ωB97M-V//PBE0-D3(BJ) run on gas-phase reaction GeMe3(OPh) → GeMe3 + OPh (remark: not checked against measurements) finished: bond-breaking enthalpy at 298 K = 328.7 kJ mol⁻¹, Gibbs free energy of reaction at 298 K and 1 bar = 274 kJ mol⁻¹, Gibbs free energy of reaction at 500 K and 1 bar = 235 kJ mol⁻¹, Gibbs free energy of reaction at 700 K and 1 bar = 196 kJ mol⁻¹
r2SCAN-D4//PBE0-D3(BJ) run on the gas-phase reaction B(NH2)3 → B(NH2)2 + NH2 (remark: not checked against measurements) finished: bond-breaking enthalpy at 298 K = 487.5 kJ mol⁻¹
r2SCAN-D4//PBE0-D3(BJ) run on gas-phase reaction Se(NMe2) → Se + NMe2 (remark: not checked against measurements) finished: bond-breaking enthalpy at 298 K = 238.7 kJ mol⁻¹
CCSD(T)//PBE0-D3(BJ) run on the gas-phase reaction TiF(NMe2)3 → TiF(NMe2)2 + NMe2 (remark: not checked against measurements) finished: bond-breaking enthalpy at 298 K = 342.9 kJ mol⁻¹
ωB97M-V//PBE0-D3(BJ) run on gas-phase reaction GaMe3(OMe2) → GaMe3 + Me2O (remark: this method missed its lab check) finished: bond-breaking enthalpy at 298 K = 52.8 kJ mol⁻¹, Gibbs free energy of reaction at 298 K and 1 bar = 7 kJ mol⁻¹, Gibbs free energy of reaction at 500 K and 1 bar = -24 kJ mol⁻¹, Gibbs free energy of reaction at 700 K and 1 bar = -53 kJ mol⁻¹
ωB97M(2)//PBE0-D3(BJ) run on gas-phase reaction Ge(CH2SiMe3)Cl3 → GeCl3 + CH2SiMe3 finished: bond-breaking enthalpy at 298 K = 345.1 kJ mol⁻¹
CCSD(T)//PBE0-D3(BJ) run on gas-phase reaction HfCl2(OH)2 → HfCl2(OH) + OH (remark: not checked against measurements) finished: bond-breaking enthalpy at 298 K = 556.7 kJ mol⁻¹
r2SCAN-D4//PBE0-D3(BJ) run on gas-phase reaction SiPh(NMe2)3 → Si(NMe2)3 + Ph (remark: not checked against measurements) finished: bond-breaking enthalpy at 298 K = 392.4 kJ mol⁻¹
ωB97M-V//PBE0-D3(BJ) run on the gas-phase reaction AlCl2 → AlCl + Cl (remark: not checked against measurements) finished: bond-breaking enthalpy at 298 K = 278.8 kJ mol⁻¹, Gibbs free energy of reaction at 298 K and 1 bar = 248 kJ mol⁻¹, Gibbs free energy of reaction at 500 K and 1 bar = 227 kJ mol⁻¹, Gibbs free energy of reaction at 700 K and 1 bar = 205 kJ mol⁻¹
ωB97M(2)//PBE0-D3(BJ) run on gas-phase reaction SiMe3(SiH3) → SiMe3 + SiH3 finished: bond-breaking enthalpy at 298 K = 329.4 kJ mol⁻¹
ωB97M(2)//PBE0-D3(BJ) run on gas-phase reaction Fe(nacnac)3 → Fe(nacnac)2 + nacnac, nacnac: N,N'-dimethyl-2,4-pentanediiminato (remark: not checked against measurements; the functionals disagree widely; far from the other functionals; a ground state's spin is unsure) finished: bond-breaking enthalpy at 298 K = 244.8 kJ mol⁻¹
ωB97M-V//PBE0-D3(BJ) run on gas-phase reaction HfEtCl3 → HfEtCl2 + Cl (remark: not checked against measurements) finished: bond-breaking enthalpy at 298 K = 526.7 kJ mol⁻¹, Gibbs free energy of reaction at 298 K and 1 bar = 484 kJ mol⁻¹, Gibbs free energy of reaction at 500 K and 1 bar = 454 kJ mol⁻¹, Gibbs free energy of reaction at 700 K and 1 bar = 425 kJ mol⁻¹
r2SCAN-D4//PBE0-D3(BJ) run on the gas-phase reaction Co(MeCp)(C4H6) → Co(C4H6) + MeCp, C4H6: butadiene (remark: not checked against measurements; a ground state's spin is unsure) finished: bond-breaking enthalpy at 298 K = 408.1 kJ mol⁻¹
ωB97M(2)//PBE0-D3(BJ) run on the gas-phase reaction SiPhCl3 → SiCl3 + Ph (remark: not checked against measurements) finished: bond-breaking enthalpy at 298 K = 438.0 kJ mol⁻¹
ωB97M-V//PBE0-D3(BJ) run on gas-phase reaction Ba(nacnac)2 → Ba(nacnac) + nacnac, nacnac: N,N'-dimethyl-2,4-pentanediiminato (remark: not checked against measurements) finished: bond-breaking enthalpy at 298 K = 375.1 kJ mol⁻¹, Gibbs free energy of reaction at 298 K and 1 bar = 315 kJ mol⁻¹, Gibbs free energy of reaction at 500 K and 1 bar = 272 kJ mol⁻¹, Gibbs free energy of reaction at 700 K and 1 bar = 229 kJ mol⁻¹
ωB97M(2)//PBE0-D3(BJ) run on gas-phase reaction BiMe2(SiMe3) → BiMe2 + SiMe3 (remark: not checked against measurements) finished: bond-breaking enthalpy at 298 K = 231.7 kJ mol⁻¹
ωB97M(2)//PBE0-D3(BJ) run on gas-phase reaction NH2Br → NH2 + Br (remark: not checked against measurements) finished: bond-breaking enthalpy at 298 K = 214.9 kJ mol⁻¹
r2SCAN-D4//PBE0-D3(BJ) run on gas-phase reaction MnI2 → MnI + I finished: bond-breaking enthalpy at 298 K = 309.1 kJ mol⁻¹
PBE0-D3(BJ) run on the gas-phase reaction In(hfac)3 → In(hfac)2 + hfac, hfac: hexafluoroacetylacetonato (remark: not checked against measurements) finished: bond-breaking enthalpy at 298 K = 375.1 kJ mol⁻¹, ΔS of reaction at T = 298 K and p = 1 bar = 234 J/(mol K)
ωB97M(2)//PBE0-D3(BJ) run on gas-phase reaction TiCp2(NEt2)2 → TiCp2(NEt2) + NEt2 (remark: not checked against measurements) finished: bond-breaking enthalpy at 298 K = 187.8 kJ mol⁻¹
ωB97M-V//PBE0-D3(BJ) run on gas-phase reaction CH2F2 → CHF2 + H finished: bond-breaking enthalpy at 298 K = 422.7 kJ mol⁻¹, Gibbs free energy of reaction at 298 K and 1 bar = 386 kJ mol⁻¹, Gibbs free energy of reaction at 500 K and 1 bar = 360 kJ mol⁻¹, Gibbs free energy of reaction at 700 K and 1 bar = 332 kJ mol⁻¹
PBE0-D3(BJ) run on gas-phase reaction RhF2 → RhF + F (remark: not checked against measurements; spin-orbit coupling is treated only roughly) finished: bond-breaking enthalpy at 298 K = 429.4 kJ mol⁻¹, ΔS of reaction at T = 298 K and p = 1 bar = 128 J/(mol K)
ωB97M(2)//PBE0-D3(BJ) run on gas-phase reaction GaMe2(OH) → GaMe(OH) + Me (remark: not checked against measurements) finished: bond-breaking enthalpy at 298 K = 315.7 kJ mol⁻¹
PBE0-D3(BJ) run on gas-phase reaction WO2(NEt2)2 → WO2(NEt2) + NEt2 (remark: not checked against measurements) finished: bond-breaking enthalpy at 298 K = 358.8 kJ mol⁻¹, ΔS of reaction at T = 298 K and p = 1 bar = 211 J/(mol K)
ωB97M(2)//PBE0-D3(BJ) run on gas-phase reaction GaBr3(thf) → GaBr3 + THF, thf: tetrahydrofuran (remark: this method missed its lab check) finished: bond-breaking enthalpy at 298 K = 112.6 kJ mol⁻¹
r2SCAN-D4//PBE0-D3(BJ) run on gas-phase reaction SiH3(CH2tBu) → SiH3 + CH2tBu finished: bond-breaking enthalpy at 298 K = 323.8 kJ mol⁻¹
r2SCAN-D4//PBE0-D3(BJ) run on gas-phase reaction InCl2(NEtMe) → InCl(NEtMe) + Cl (remark: not checked against measurements) finished: bond-breaking enthalpy at 298 K = 352.4 kJ mol⁻¹
ωB97M(2)//PBE0-D3(BJ) run on gas-phase reaction TaCl4(NMe2) → TaCl4 + NMe2 (remark: not checked against measurements) finished: bond-breaking enthalpy at 298 K = 320.0 kJ mol⁻¹
CCSD(T)//PBE0-D3(BJ) run on gas-phase reaction P(OiPr)3 → P(OiPr)2 + OiPr (remark: not checked against measurements) finished: bond-breaking enthalpy at 298 K = 399.7 kJ mol⁻¹
ωB97M(2)//PBE0-D3(BJ) run on gas-phase reaction AlCl2(StBu) → AlCl2 + StBu (remark: not checked against measurements) finished: bond-breaking enthalpy at 298 K = 373.1 kJ mol⁻¹
ωB97M(2)//PBE0-D3(BJ) run on gas-phase reaction GeCl3(NHEt) → GeCl3 + NHEt (remark: not checked against measurements) finished: bond-breaking enthalpy at 298 K = 338.1 kJ mol⁻¹
ωB97M(2)//PBE0-D3(BJ) run on gas-phase reaction SiMe3(SiCl3) → SiMe3 + SiCl3 finished: bond-breaking enthalpy at 298 K = 351.5 kJ mol⁻¹